Computed values

At the GFN1-xTB (tight binding) level, SnSi5 (P2/m) shows a mean atomic volume of 23.3 Å³/atom. At the r2SCAN+rVV10 level, monoclinic Ge3Si11 (Cm) (remark: doubtful: the k-points may have missed a band edge, or a crossing of bands) shows a theoretical largest Eg near the Fermi energy of 0.754 eV and a theoretical electronic gap between occupied and empty levels of 0.754 eV.